First-principles data

Ni15Ti4O24 (P-3m1) was studied in r2SCAN+U, where its bulk modulus B_0 equals 194 GPa.
Within r2SCAN, MoN₂ (No. 187) is found to have an optical dielectric constant calculated with r2SCAN of 14.88.
RuMn₃ (No. 123) was studied in r2SCAN, where its maximum atomic magnetic moment μ_max equals 3.69 μ_B, its saturation magnetisation μ_0M_s equals 0.86 T, its magnitude of the spin polarization at the Fermi level equals 39 % and its ferromagnetic stabilization energy relative to the lowest competing magnetic order equals -369 meV per magnetic atom.
Within PBEsol, L21 InPd₂Sc (wavelength: 800, thickness: 10) is found to have a b* of -1, a CIELAB chroma C*_ab of 1, a flat-surface solar absorptance of 41 %, a visible light transmission (VLT) at 10 nm film thickness of 47 %, a photon-energy span of the hyperbolic band of 0.00 eV and an absolute reflectance anisotropy between polarizations at 800 nm of 0 points.